Computed values

## H/Si(100)-(2×1) (1 H per dimer atom) + HF (2.5 nm⁻²), recoil ejection of SiF3 from the surface, center-of-mass impulse on SiF3 along the outward normal, with its Si atom 0.93 Å below the highest atom and 1 Si-Si bond to the substrate, cell area 1.18 nm², T = 0 K
r2SCAN meta-GGA results
remark: on a coarse k-mesh that may miss the band edges
calculated bandgap (Eg) of the slab model before recoil momentum is imparted: 1.87 eV